Simulation summary

With RPBE at r2SCAN's lattice, we obtain for Sc on Si's site next to Si on C's site in 4H-SiC (space group P63mc) (4H polytype, charge +3, Cs symmetry) an interatomic distance d_Si–C from the defect Si, averaged over 3 adjacent C atoms of 1.863 Å.